DFT results

crystal; case; method; remark; C_Q(¹⁷O) [MHz]
amorphous InGaZnO4; "O atom (bonded to 2 In and 1 Ga; 2.87 Å from the defect) at an O vacancy holding one H (charge -1; as H on metal; the missing O was bonded to 1 In and 2 Ga; nearest metals Ga at 1.5 Å, Zn at 1.6 Å, Zn at 2.3 Å, Ga at 2.5 Å and Ga at 3.0 Å)"; LAK on r²SCAN geometries; "such values missed their lab check; a learned potential made the glass; metals trap two of the electrons, and in HSE06 such forms are almost never as stable as charge +1"; 5.34